First-principles data

formula & space group & system & method & result \\
\hline
CaCu₂Zn₃ & P6/mmm & - & r2SCAN & worst-axis resistivity scaling figure of merit ρ0 × λ 12.9 ×10⁻¹⁶ Ω m² \\
Ta2Nb5Co6 & R-3m & - & r2SCAN & volume per atom 14.3 Å3/atom \\
Cd4BeS5 & I-4 & - & r2SCAN + SOC & SOC-induced split-off energy of the valence band 0.055 eV; valence-band spin-splitting energy 0.00 meV; conduction-band spin splitting 0.00 meV \\
Ca₃ZnGa₂ & P4/mmm & - & r2SCAN & E_form -0.40 eV per atom \\
CrPS₄ & C2/m & - & r2SCAN+rVV10 & average partial charge on chromium by Bader partitioning 1.40 e; average partial charge on phosphorus by Bader partitioning 1.54 e; average partial charge on sulfur by Bader partitioning -0.73 e \\
Cs2Bi2Al2O7 & P-3m1 & - & r2SCAN & Cs-site Vzz 4.45 ×10²¹ V/m²; asymmetry parameter η of the Cs EFG tensor 0.00; size of the Cs NMR quadrupolar coupling CQ 0.369 MHz; highest-frequency Cs NQR line 0.079 MHz; Bi-site Vzz -50.4 ×10²¹ V/m²; asymmetry parameter η of the Bi EFG tensor 0.00 \\
Y₈Zn₂In & C2/m & - & r2SCAN & rigidity modulus 29.1 GPa; modulus of elasticity 72.8 GPa; Poisson coefficient 0.25; calculated density 5.17 g/cm^3; B 48.8 GPa; universal anisotropy index A^U 0.72 \\
Na₄Pu₃SbS₈ & R3̄m & 121Sb Mössbauer spectrum & r2SCAN & Sb isomer shift δ (vs. InSb) -8.89 mm/s; e²qQ for Sb 1.54 mm/s; Sb-site Vzz -3.51 ×10²¹ V/m²; asymmetry parameter η of the Sb EFG tensor 0.00 \\